DFT results

formula	symmetry	case	functional	electronic density of states near the Fermi level (within about 0.4 eV) [states/eV per atom]
Ba2Nb5O9	P4/mmm	Ru substituting for Nb (5-fold site), 1 in 10	DFT-PBEsol	0.230
rhombohedral NbWTi2C4	R-3m	-	AM05	0.345